HSE06 run on Nb2CSi(11-20) slab (P63/mmc), 8.0 Å film finished: vacuum work function = 3.94 eV
PBEsol run on WRu6Al5 (Cmmm) finished: lowest optical-branch frequency at the BZ center (negative for an imaginary mode) = 114.5 cm⁻¹